According to r²SCAN, the Ta-Ag-Au compound TaAgAu2 (R3m) has a plasma energy ħω_p of 5.73 eV, an RMS Fermi velocity of 7.26 ×10⁵ m/s, a figure of merit ρ0λ of 11.4 ×10⁻¹⁶ Ω m², a minimum unscreened plasma frequency of 5.11 eV, a largest principal value of ωp of 6.02 eV and a resistivity–mean free path product along the best axis of 10.9 ×10⁻¹⁶ Ω m².

At the r²SCAN level, Ca3Pd2In3 (P-62m) shows a plasma energy ħω_p of 4.40 eV, an RMS Fermi velocity of 6.17 ×10⁵ m/s, a figure of merit ρ0λ of 19.2 ×10⁻¹⁶ Ω m², a minimum unscreened plasma frequency of 3.58 eV, a largest principal value of ωp of 5.70 eV and a resistivity–mean free path product along the best axis of 11.4 ×10⁻¹⁶ Ω m².

At the r²SCAN level, the La-Rh-Sn compound La3Rh7Sn2 (R-3m) shows a plasma energy ħω_p of 2.49 eV, an RMS Fermi velocity of 2.06 ×10⁵ m/s, a figure of merit ρ0λ of 18.5 ×10⁻¹⁶ Ω m², a minimum unscreened plasma frequency of 2.33 eV, a largest principal value of ωp of 2.80 eV and a resistivity–mean free path product along the best axis of 14.7 ×10⁻¹⁶ Ω m².

At the r²SCAN level, CsIrWO6 (Imma) shows a plasma energy ħω_p of 0.74 eV, an RMS Fermi velocity of 0.98 ×10⁵ m/s, a figure of merit ρ0λ of 101 ×10⁻¹⁶ Ω m², a minimum unscreened plasma frequency of 0.59 eV, a largest principal value of ωp of 0.93 eV and a resistivity–mean free path product along the best axis of 74.3 ×10⁻¹⁶ Ω m².